DFT results

monoclinic Ba3CaCr4(PO4)8 (C2, No. 5)
functional: r2SCAN+U
remark: the magnetic order is undecided
magnetic moment: 0.17 μB/atom

Sb2Se2S (R-3m)
functional: vdW-DF3-opt2
magnetic moment: 0.00 μB/atom

orthorhombic Hf4BN2 (Cmcm, No. 63)
functional: r2SCAN+rVV10
magnetic moment: 0.00 μB/atom

rhombohedral Bi2SiTe4 (R-3m, No. 166)
functional: rev-vdW-DF2
magnetic moment: 0.00 μB/atom

monoclinic Ca6Pd5 (C2/m, No. 12)
functional: r2SCAN-L
magnetic moment: 0.00 μB/atom

monoclinic Na3Fe4CrO9 (C2/c, No. 15)
functional: r2SCAN+rVV10
magnetic moment: 0.00 μB/atom

Ni5GeO4(BO3)2 (Pmc21)
functional: r2SCAN+U
remark: the magnetic order is undecided
magnetic moment: 0.11 μB/atom

FeB-type ZrSi
functional: r2SCAN
magnetic moment: 0.00 μB/atom

orthorhombic MgRuB (Pnma, No. 62)
functional: r2SCAN
remark: the magnetic order is undecided
magnetic moment: 0.03 μB/atom

orthorhombic MnIr2 (Cmmm, No. 65)
functional: r2SCAN
magnetic moment: 0.00 μB/atom

CuCdAlS3 (C2221)
functional: r2SCAN
magnetic moment: 0.00 μB/atom

LiYSiO4 (Pnma)
functional: r2SCAN
magnetic moment: 0.00 μB/atom

BiAsTeSe2 (R3m)
functional: rev-vdW-DF2
magnetic moment: 0.00 μB/atom

orthorhombic Sc2PtSi3 (Fmmm, No. 69)
functional: r2SCAN
magnetic moment: 0.00 μB/atom

Y2Se5O13 (P-1)
functional: r2SCAN+rVV10
magnetic moment: 0.00 μB/atom

CuAs2O6 (C2/m)
functional: r2SCAN
magnetic moment: 0.00 μB/atom

triclinic Sm3AuO6 (P-1, No. 2)
functional: r2SCAN
remark: 4f moments left out
magnetic moment: 0.00 μB/atom

LiTi2N3 (Immm)
functional: r2SCAN
magnetic moment: 0.00 μB/atom

tetragonal Sc3Sb2 (P4/nmm, No. 129)
functional: r2SCAN+rVV10
remark: the magnetic order is undecided
magnetic moment: 0.10 μB/atom

orthorhombic BaY2Se4 (Pnma, No. 62)
functional: r2SCAN
magnetic moment: 0.00 μB/atom

triclinic Y11WF36 (P1, No. 1)
functional: r2SCAN
remark: the magnetic order is undecided
magnetic moment: 0.06 μB/atom

cubic Sc2PdAl (Fm-3m, No. 225)
functional: r2SCAN
magnetic moment: 0.00 μB/atom

orthorhombic ScRh2Sn2 (Pmmn, No. 59)
functional: r2SCAN
magnetic moment: 0.00 μB/atom

LaPd6Si4 (P-6m2)
functional: r2SCAN
magnetic moment: 0.00 μB/atom

tetragonal Ag7InAl8S16 (I-4, No. 82)
functional: r2SCAN
magnetic moment: 0.00 μB/atom

tetragonal PbLa2O2 (I4/mmm, No. 139)
functional: r2SCAN+rVV10
magnetic moment: 0.00 μB/atom

tetragonal FeTe (I-4m2, No. 119)
functional: r2SCAN+rVV10
remark: the magnetic order is undecided
magnetic moment: 0.00 μB/atom

BaSr4O5 (R-3m)
functional: r2SCAN+rVV10
magnetic moment: 0.00 μB/atom

tetragonal CaAu2O4 (I41/a, No. 88)
functional: r2SCAN
magnetic moment: 0.00 μB/atom

rhombohedral LuBiO3 (R3c, No. 161)
functional: HSE06
magnetic moment: 0.00 μB/atom

LuCuS2 (Pnma)
functional: r2SCAN
magnetic moment: 0.00 μB/atom

monoclinic ZnAu2F8 (P21/c, No. 14)
functional: r2SCAN
magnetic moment: 0.00 μB/atom